[RPBE] CaO (space group Fm-3m, no. 225), under (111)[11-2] shear, all other stress components relaxed (remark: past the first instability in r2SCAN): true (Cauchy) shear stress when sheared by 21% = 12.4 GPa, true (Cauchy) shear stress when sheared by 24.5% = 13.7 GPa, true (Cauchy) shear stress when sheared by 28% = 14.7 GPa, true (Cauchy) shear stress when sheared by 31.5% = 15.4 GPa, true (Cauchy) shear stress when sheared by 35% = 15.9 GPa, true (Cauchy) shear stress when sheared by 38.5% = 16.1 GPa
[RPBE] Ga2O3 (space group R-3c, no. 167), corundum phase, relaxed shear deformation on the (0001) plane in the [-1100] direction (remark: past the first instability in r2SCAN): true (Cauchy) shear stress when sheared by 17.5% = 8.42 GPa, true (Cauchy) shear stress when sheared by 19.1% = 8.52 GPa, true (Cauchy) shear stress when sheared by 21% = 8.38 GPa, true (Cauchy) shear stress when sheared by 24.5% = 6.51 GPa
[RPBE] Al3Sc (space group Pm-3m, no. 221), L12, (111)[-1-12] shear, remaining stress components relaxed to zero: true (Cauchy) shear stress when sheared by 1.4% = 1.01 GPa, true (Cauchy) shear stress when sheared by 3.5% = 2.49 GPa, true (Cauchy) shear stress when sheared by 7% = 4.76 GPa, true (Cauchy) shear stress when sheared by 10.5% = 6.55 GPa, true (Cauchy) shear stress when sheared by 14% = 7.38 GPa, true (Cauchy) shear stress when sheared by 17.5% = 8.32 GPa
[DFT (PBEsol)] SiC (space group F-43m, no. 216), under (001)[100] shear, all other stress components relaxed: true (Cauchy) shear stress when sheared by 21% = 44.3 GPa, true (Cauchy) shear stress when sheared by 24.5% = 49.0 GPa, true (Cauchy) shear stress when sheared by 28% = 53.0 GPa, true (Cauchy) shear stress when sheared by 31.5% = 56.3 GPa, true (Cauchy) shear stress when sheared by 35% = 59.4 GPa, true (Cauchy) shear stress when sheared by 35.9% = 60.0 GPa
[RPBE] NbAl3 (space group I4/mmm, no. 139), D0₂₂, (001)[010] shear, other stress components relaxed: true (Cauchy) shear stress when sheared by 21% = 15.9 GPa
[DFT (r2SCAN)] GaSb (space group F-43m), in shear on (111) along [-1-12], other stresses relaxed: true (Cauchy) shear stress when sheared by 1.4% = 0.41 GPa, true (Cauchy) shear stress when sheared by 3.5% = 1.06 GPa, true (Cauchy) shear stress when sheared by 7% = 2.19 GPa, true (Cauchy) shear stress when sheared by 10.5% = 3.33 GPa, true (Cauchy) shear stress when sheared by 14% = 4.45 GPa, true (Cauchy) shear stress when sheared by 17.5% = 5.38 GPa
[DFT (PBEsol)] RuO2 (space group P42/mnm), rutile-type structure, in shear on (010) along [001], other stresses relaxed (remark: past the peak, where the crystal may have given way; past the first instability in r2SCAN): true (Cauchy) shear stress when sheared by 26.7% = 24.8 GPa
[DFT (r2SCAN)] Co (space group P63/mmc), in shear on (0001) along [2-1-10], other stresses relaxed: true (Cauchy) shear stress when sheared by 1.4% = 1.29 GPa, true (Cauchy) shear stress when sheared by 3.5% = 2.99 GPa, true (Cauchy) shear stress when sheared by 7% = 5.07 GPa, true (Cauchy) shear stress when sheared by 8.8% = 5.82 GPa, true (Cauchy) shear stress when sheared by 10.5% = 6.20 GPa
[DFT (PBEsol)] HfB2 (space group P6/mmm, no. 191), AlB2 structure, sheared on the (0001) plane in the [1-100] direction, all other stresses zero (remark: past the first instability in r2SCAN): true (Cauchy) shear stress when sheared by 24.5% = 44.6 GPa, true (Cauchy) shear stress when sheared by 28% = 44.8 GPa, true (Cauchy) shear stress when sheared by 31.5% = 43.2 GPa
[DFT (r2SCAN)] PdSi (space group Pnma), MnP-type structure, axes b < a < c, in shear on (101) along [010], other stresses relaxed: true (Cauchy) shear stress when sheared by 15.8% = 9.35 GPa, true (Cauchy) shear stress when sheared by 17.5% = 7.83 GPa
[DFT (PBEsol)] Zr (space group P6_3/mmc, no. 194), under (0001)[1-100] shear, all other stress components relaxed: true (Cauchy) shear stress when sheared by 1.4% = 0.31 GPa, true (Cauchy) shear stress when sheared by 3.5% = 0.77 GPa, true (Cauchy) shear stress when sheared by 7% = 1.54 GPa, true (Cauchy) shear stress when sheared by 10.5% = 2.15 GPa, true (Cauchy) shear stress when sheared by 14% = 2.49 GPa, true (Cauchy) shear stress when sheared by 16.1% = 2.55 GPa
[DFT (r2SCAN)] NiAl3 (space group Pnma, no. 62), Fe3C-type structure (c < a < b), (010)[100] shear, other stress components relaxed: true (Cauchy) shear stress when sheared by 1.4% = 0.96 GPa, true (Cauchy) shear stress when sheared by 3.5% = 2.37 GPa, true (Cauchy) shear stress when sheared by 7% = 4.82 GPa, true (Cauchy) shear stress when sheared by 10.5% = 7.40 GPa, true (Cauchy) shear stress when sheared by 14% = 9.58 GPa, true (Cauchy) shear stress when sheared by 17.5% = 11.1 GPa
[rev-vdW-DF2] C (space group P6_3/mmc, no. 194), graphite-type structure, (10-10)[-12-10] shear, all other stress components relaxed (remark: past the first instability in r2SCAN+rVV10): true (Cauchy) shear stress when sheared by 21% = 83.9 GPa, true (Cauchy) shear stress when sheared by 22.8% = 89.7 GPa, true (Cauchy) shear stress when sheared by 24.5% = 95.0 GPa, true (Cauchy) shear stress when sheared by 28% = 104.1 GPa, true (Cauchy) shear stress when sheared by 31.5% = 107.7 GPa, true (Cauchy) shear stress when sheared by 35% = 106.5 GPa
[DFT (r2SCAN)] InP (space group F-43m), ordered alloy with Al on 1 of 8 In sites, neutral In7AlP8 cell of symmetry F-43m, in shear on (111) along [11-2], other stresses relaxed: true (Cauchy) shear stress when sheared by 42% = 4.97 GPa, true (Cauchy) shear stress when sheared by 45.5% = 4.82 GPa
[DFT (r2SCAN)] GeTe (space group R3m, no. 160), polar rhombohedral structure, shear on the (10-11) plane along [-12-10], other stress components relaxed: true (Cauchy) shear stress when sheared by 1.4% = 0.55 GPa, true (Cauchy) shear stress when sheared by 2.4% = 0.95 GPa, true (Cauchy) shear stress when sheared by 3% = 1.15 GPa, true (Cauchy) shear stress when sheared by 3.5% = 1.35 GPa, true (Cauchy) shear stress when sheared by 4.4% = 1.66 GPa, true (Cauchy) shear stress when sheared by 5.2% = 1.97 GPa
[DFT (r2SCAN)] BeTe (space group F-43m, no. 216), under (111)[11-2] shear, all other stress components relaxed: true (Cauchy) shear stress when sheared by 21% = 5.13 GPa, true (Cauchy) shear stress when sheared by 24.5% = 5.58 GPa, true (Cauchy) shear stress when sheared by 28% = 5.96 GPa, true (Cauchy) shear stress when sheared by 31.5% = 6.28 GPa, true (Cauchy) shear stress when sheared by 35% = 6.57 GPa, true (Cauchy) shear stress when sheared by 38.5% = 6.82 GPa
[DFT (r2SCAN)] Rh2Si (space group Pnma, no. 62), structure type Co2Si, b < a < c, shear plane (010), shear direction [100], all other σ_ij = 0: true (Cauchy) shear stress when sheared by 15.8% = 13.2 GPa, true (Cauchy) shear stress when sheared by 17.5% = 12.6 GPa
[DFT (r2SCAN)] ZnSe (space group F-43m, no. 216), under (111)[11-2] shear, all other stress components relaxed: true (Cauchy) shear stress when sheared by 21% = 3.19 GPa, true (Cauchy) shear stress when sheared by 24.5% = 3.48 GPa, true (Cauchy) shear stress when sheared by 28% = 3.72 GPa, true (Cauchy) shear stress when sheared by 31.5% = 3.94 GPa, true (Cauchy) shear stress when sheared by 35% = 4.15 GPa, true (Cauchy) shear stress when sheared by 38.5% = 4.36 GPa
[DFT (PBEsol)] TiN (space group Fm-3m, no. 225), under (111)[11-2] shear, all other stress components relaxed (remark: past the first instability in r2SCAN): true (Cauchy) shear stress when sheared by 17.5% = 35.0 GPa, true (Cauchy) shear stress when sheared by 21% = 39.9 GPa, true (Cauchy) shear stress when sheared by 24.5% = 43.7 GPa, true (Cauchy) shear stress when sheared by 28% = 46.4 GPa, true (Cauchy) shear stress when sheared by 31.5% = 48.8 GPa, true (Cauchy) shear stress when sheared by 35% = 50.7 GPa
[r²SCAN+rVV10] HfS2 (space group P-3m1, no. 164), 1T, (0001)[2-1-10] shear deformation, relaxed-stress conditions for all other components (remark: the indices depend on the axes' setting, which may be turned 180° about c from the usual one): true (Cauchy) shear stress when sheared by 1.4% = 0.14 GPa, true (Cauchy) shear stress when sheared by 3.5% = 0.33 GPa, true (Cauchy) shear stress when sheared by 5.2% = 0.44 GPa, true (Cauchy) shear stress when sheared by 6.1% = 0.48 GPa, true (Cauchy) shear stress when sheared by 7% = 0.50 GPa, true (Cauchy) shear stress when sheared by 8.4% = 0.52 GPa
[DFT (PBEsol)] RuSi (space group Pm-3m, no. 221), under (110)[001] shear, all other stress components relaxed: true (Cauchy) shear stress when sheared by 1.4% = 1.09 GPa, true (Cauchy) shear stress when sheared by 3.5% = 2.94 GPa, true (Cauchy) shear stress when sheared by 7% = 6.40 GPa, true (Cauchy) shear stress when sheared by 10.5% = 9.79 GPa
[RPBE] W (space group Pm-3n, no. 223), A15-type, sheared along [110] on the (001) plane, remaining stresses relaxed to zero: true (Cauchy) shear stress when sheared by 1.4% = 1.37 GPa, true (Cauchy) shear stress when sheared by 3.5% = 3.43 GPa, true (Cauchy) shear stress when sheared by 7% = 6.80 GPa, true (Cauchy) shear stress when sheared by 10.5% = 10.0 GPa, true (Cauchy) shear stress when sheared by 14% = 13.1 GPa, true (Cauchy) shear stress when sheared by 17.5% = 15.8 GPa
[RPBE] AlN (space group P6_3mc, no. 186), ordered substitutional alloy with C occupying 1/8 of the Al sites, wurtzite-type Al7CN8, charge-neutral Cm cell, (10-10)[-12-10] shear with the remaining stresses relaxed to zero (remark: the cell distorts with no load, and only one orientation of that was followed): true (Cauchy) shear stress when sheared by 1.4% = 1.33 GPa, true (Cauchy) shear stress when sheared by 3.5% = 3.29 GPa, true (Cauchy) shear stress when sheared by 7% = 6.35 GPa, true (Cauchy) shear stress when sheared by 10.5% = 9.02 GPa, true (Cauchy) shear stress when sheared by 14% = 11.1 GPa, true (Cauchy) shear stress when sheared by 17.5% = 12.5 GPa